Simulation summary

InGaP2 (P-4m2), on the lattice of InGaAs2
functional: DFT-PBEsol
remark: doubtful
Hill shear modulus: 36.38 GPa
modulus of elasticity (Hill average): 83.43 GPa
C11: 92.79 GPa
C12: 4.38 GPa
C13: 21.08 GPa
C33: 75.46 GPa

CoCu (P-6m2)
functional: SevenNet-l3i5 (machine-learned potential)
V/N: 11.4 Å3/atom

PbSi3C2Ge2 (P3m1)
functional: DFT (r2SCAN)
remark: doubtful: it includes the strain energy of another functional's geometry
ΔEf: 0.25 eV atom⁻¹

cubic perovskite rubidium lead triiodide
functional: DFT-PBEsol
electron effective mass m*: 0.15 m₀